Simulation summary

PET-OMat-S (machine-learned potential) run on AgPb2As3 in Cc, no. 9 (remark: without LO-TO splitting) finished: highest phonon wavenumber at q = 0 (without LO–TO splitting) = 182 cm⁻¹
r²SCAN+D3(BJ) run on In4TeSeS2 in P1, Cm order with 60% unlike pairs finished: E − E(Cm order, 50% unlike pairs) = -2.428 meV atom⁻¹
LDA run on ThCr2Si2-type BaPd2As2, pressure: 4.5 GPa finished: atomic volume = 19 Å^3/atom
HSE06 run on ScGa3Al3Sb7 in R3m finished: calculated smallest valence-to-conduction band gap at the same k-point = 1.046 eV
r2SCAN run on YScNb3C4 in Cm, -1.2% biaxial strain in the (001) plane finished: maximum first-shell bond length around scandium = 2.460 angstrom, εzz (z normal to the (001) plane) = 0.681 %
PBEsol run on In6GaBi in P4/mmm, no. 123, -3% isotropic strain within the (100) plane finished: near-Fermi-level density of states (DOS, window half-width ≈ 0.2 eV) = 0.479 states/eV per atom, average in-plane stress (tensile positive) = -0.286 GPa
r2SCAN run on Fe5Ni6Al in Immm, no. 71, +0.75% axial strain in the [001] direction finished: near-Fermi-level density of states (DOS, window half-width ≈ 0.4 eV) = 0.585 states/eV per atom, spin polarisation near the Fermi level = -48.59 %, max. atomic spin moment ms = 2.946 μB
HISS run on Mo3Co2NiSi3 in P3m1, no. 156, +2% axial strain in the [1-100] direction finished: calculated band-gap energy = 0.0 eV